Simulation summary

When B on Ge's site next to Sb on Ge's site in diamond-cubic Ge in Fd-3m (at the measured lattice, charge 0, atom: Ge with 3 Ge at 2.44 to 2.46 Å and 1 Sb at 2.65 Å, 2.6 Å from the defect) is calculated with DFT-r2SCAN, the ground-state Bader charge of Ge is -0.01 e and the Bader charge difference Δq of Ge (defective minus pristine crystal) is -0.01 e.